Simulation summary

* NaGdSe2 (space group R-3m): HSE06 theoretical band gap 2.39 eV
* SrAl5 (space group F-43m), cell parameters taken from SrMg5: HSE06 theoretical band gap 0.00 eV
* Ca2SnSe2S (space group Imm2): HSE06 theoretical band gap 1.78 eV
* SrHfO3 (strontium hafnate) (space group R-3c): LDA theoretical band gap 4.06 eV; vs experiment: SrHfO3 (cubic perovskite, Pm-3m): band gap = 6.1 eV